Within PBEsol, the band of the torsion of OH bonded to Si (one mode per cell) at the reacting site before the step O-H* + SiMe3(NEt2) → O-SiMe2(NEt2)* + CH4 on a-SiO$_2$ surface at a coverage of 4.1 OH/nm² (supercell cross-section 1.5 nm²) (remark: not checked against measurements; one small patch, and a learned potential made the glass; less sure, as it couples to atoms that were held; rough, from few k-points) is found to have an IR intensity per cell summed over both in-plane directions of 6.9 km/mol.